r²SCAN run on La2Pt6Si (R-3m) finished: calculated density = 14.41 g/cm^3, formation energy ΔEcp relative to the most competing phases = 158 meV atom⁻¹, crystal binding energy relative to isolated atoms = 6.14 eV/atom, DOS at the Fermi level = 0.52 per eV per atom
r²SCAN+U run on MgNi4O8 (R3m) finished: modulus of rigidity = 61 GPa, tensile modulus = 160 GPa
r²SCAN+U run on CrVMoO7 (P-1) finished: ΔG_OH* = 1.31 eV, overpotential for water oxidation to O₂ = 0.41 V, reaction free energy of the OH* → O* step = 1.15 eV
r²SCAN run on ThRh2In2 (P4/nmm) finished: magnetization M = 0.0 μ_B/atom